Computed values

With DFT-r2SCAN, we obtain for the (10-10) surface of Sc3ZnAl3Ge2 [P-62m] (17.6 Å film) an average nearest-neighbor distance ⟨dNN⟩ of 2.634 Å, a z_max − z_min of the slab's atomic positions of 16.25 Å and a shortest interatomic contact of 2.534 Å.
With AM05, we obtain for A15 AuTa3 [#223] (remark: doubtful: the average over energy may be far from the value at the Fermi level itself, and can even change the other way) a DOS within ~0.4 eV of EF of 1.121 states/eV per atom.
With DFT-r2SCAN, we obtain for Co7FeNb8Si8 [#115] (dopants on mutually distant sites) a minimum Fe–Fe separation of 5.608 Å.
With WC, we obtain for bixbyite In2O3 a calculated largest Eg near the Fermi energy of 1.002 eV and a calculated E_LUMO − E_HOMO of 1.002 eV. Experimentally, In2O3 (Ia-3) has a band gap of 2.6 eV.